Calculated properties

ordered Rb$_{0.5}$Na$_{0.5}$LiO (Pmn2$_{1}$) (+2.4% uniaxial strain parallel to [001]) was studied in PBEsol, where its mean atomic volume equals 16.0 Å^3/atom.